Simulation summary

* Mn2CdZnO4 (P4/mmm), on the lattice of Mg2CdZnO4: DFT (PBE) DOS within ~0.2 eV of E_F 0.176 states/eV per atom, spin polarization near the Fermi level 52.96 %, maximum spin magnetic moment on a single atom 4.434 μB
* Al3P2As (No. 156), [11-20]–[1-100] shear strain: +3.38%: DFT-LDA theoretical smallest valence-to-conduction band gap at the same k-point 2.249 eV
* Sr3Hf3Al16 (No. 12), -3% (001) biaxial strain: DFT (PBE) (remark: doubtful) strain energy 17.12 meV/atom
* LaYV2O6 (P-3m1), spins alternating (0001) planes: DFT (PBE) (remark: doubtful) DOS within ~0.2 eV of E_F 0.401 states/eV per atom